Compound & Space group & Method & Free-carrier plasma energy without interband screening [eV] & Smallest principal Drude plasma energy ħω_p [eV] & Q_LSP (−ε′/ε″) at 633 nm & Opaque-surface solar absorptance α_sol [%] & T_lum (film thickness 10 nm) [%] & Hyperbolic window width [eV] \\
\hline
Ag5Au2Ga2 & No. 12 & r²SCAN & 6.96 & 5.86 & 1.5 & 22 & 35 & 0.00 \\